Computed values

HSE06+D3 gives In$_{3}$GaTeSe$_{2}$S (space group #10) (+0.75% [100]/[010] shear strain) an average nearest-neighbor distance of 2.568 Å, a distance from sulfur to the closest atom in its first coordination shell of 2.425 Å and a maximum distance from S to its first-shell neighbors of 2.578 Å.